Calculations on Cu at the B site of silica chabazite containing 4 Ge with PBE-D3 yield a N<sub>2</sub> binding energy (BE) of 67.5 kJ mol⁻¹, a CO<sub>2</sub> binding energy (BE) of 37.5 kJ mol⁻¹, a D<sub>calc</sub> of 2.07 g/cm3 and a diameter of the largest free sphere (D<sub>f</sub>) of 3.0 Å.